Computed values

Q: What does LAK give for Ba₂ZrNbO₆ (space group P4/mmm) (on the lattice of Sr2ZrNbO6)?
A: The electronic density of states near the Fermi level (within about 0.2 eV) is 0.254 states/eV per atom.

Task: estimate the r2SCAN meta-GGA result for Ta₄WC₅ (space group R-3m) (-0.75% biaxial strain in the (0001) plane).
Answer: electronic density of states near the Fermi level (within about 0.2 eV) 0.323 states/eV per atom, elastic strain energy 2.508 meV per atom and average in-plane normal stress (+ tensile, − compressive) -4.771 GPa

Q: What does GGA-PBEsol give for ScHf₂V (space group Pmm2)?
A: The electronic density of states near the Fermi level (within about 0.2 eV) is 1.125 states/eV per atom, the avg. Fermi velocity vF is 2.227 10⁵ m/s, the spin polarization P close to the Fermi level is 22.48 % and the maximum spin magnetic moment on a single atom is 1.099 μ_B.

Q: What does GGA-PBE give for MgAl (space group R-3m) (+1.5% uniaxial strain along [1-100])?
A: The electronic density of states near the Fermi level (within about 0.2 eV) is 0.380 states/eV per atom, the avg. Fermi velocity vF is 12.77 10⁵ m/s, the elastic strain energy is 0.996 meV per atom and the uniaxial stress σ (positive in tension) is 1.113 GPa.

Task: estimate the DFT-LDA result for TaNbC (space group P3m1) (+4.5% biaxial strain in the (10-10) plane) (remark: doubtful: the k-mesh, or the interpolation on it, may be too coarse).
Answer: electronic density of states near the Fermi level (within about 0.2 eV) 0.330 states/eV per atom

Task: estimate the RPBE result for NiAl₂ (space group Immm) (-0.8% biaxial strain in the (001) plane).
Answer: electronic density of states near the Fermi level (within about 0.2 eV) 0.285 states/eV per atom, avg. Fermi velocity vF 7.502 10⁵ m/s, elastic strain energy 1.029 meV per atom and average in-plane normal stress (+ tensile, − compressive) -1.155 GPa

Q: What does WC give for BaCaSi₄ (space group P2/m)?
A: The electronic density of states near the Fermi level (within about 0.2 eV) is 0.218 states/eV per atom.

Task: estimate the GGA-PBE result for NbAg (space group R-3m).
Answer: electronic density of states near the Fermi level (within about 0.2 eV) 0.919 states/eV per atom, avg. Fermi velocity vF 5.382 10⁵ m/s and relative total energy (Cmmm phase taken as zero) 35.09 meV per atom